Calculated properties

Compound & Case & Method & Remark & d(N–Si) [angstrom] & Nitrogen–titanium bond distance to the surface [angstrom] & Height along the surface normal, measured from the adsorbate-free slab's topmost heavy atom [angstrom] \\
\hline
pristine TiN(100) & N atom (in H6NSi2; bonded to 2 Si, and to Ti of the surface) of the adsorbed product of the step SiH3(NSi2H6) → SiH3* + NSi2H6*, surface coverage 0.86 nm⁻² & r2SCAN+rVV10 & the program warned about the relaxation's electronic state; the product may have lower forms & 1.71 & 2.18 & 2.1 \\